First-principles data

With HSE, we obtain for rubidium hafnium telluride (Rb4HfTe4) in I-42m a formation energy from the elements of -1.16 eV/atom.

Calculations on S5 Se1 Sn2 V1 in Cm with rVV10 yield a formation energy from the elements of -0.55 eV/atom.

Calculations on yttrium rhodium aluminum germanide (Y2Rh4AlGe3) in P-4m2 with DFT-LDA yield a formation energy from the elements of -0.94 eV/atom.

With vdW-DF-cx, we obtain for a sheet of TaSn2S4Se2 in Cm (1 layer) (remark: doubtful: it includes the strain energy of another functional's geometry) a formation energy from the elements of -0.56 eV/atom.

Calculations on the Ta-Mo-Ga compound Ta2MoGa in P4/mmm with HSE (remark: doubtful: it includes the strain energy of another functional's geometry) yield a formation energy from the elements of -0.25 eV/atom.

Calculations on Pt2Te2Se5S3 in P1 with PET-OMat-S (machine-learned potential) (remark: doubtful: it includes the strain energy of another functional's geometry) yield a formation energy from the elements of -0.10 eV/atom.

With TPSS, we obtain for the Sr-Pt-Al-Sn compound Sr3PtAl3Sn2 in P-62m (remark: doubtful: it includes the strain energy of another functional's geometry) a formation energy from the elements of -0.55 eV/atom.

Calculations on hexagonal SrNiO3 in P63/mmc with r²SCAN yield a formation energy from the elements of -1.94 eV/atom.